Within HSE06 (relaxed in HSE06), interstitial H in amorphous InGaZnO4 (cooled at 3 K/ps) (168-atom sample no. 1, Fermi level at the conduction band minimum, against ½H2) (remark: a learned potential made the glass; not checked against measurements) is found to have a formation energy at the most stable site (charge -1, counting only the hydride at -1) of 0.77 eV.

Within HSE, H_i in a-In-Ga-Zn-O (In:Ga:Zn = 4:2:3) (sample #2 (168 atoms), Fermi level at the CBM, relative to ½H$_2$) (remark: a learned potential made the glass; not checked against measurements; includes a lasting rearrangement of the glass) is found to have a formation energy at the most stable site (charge -1, as a hydroxyl beside two trapped electrons) of 0.30 eV.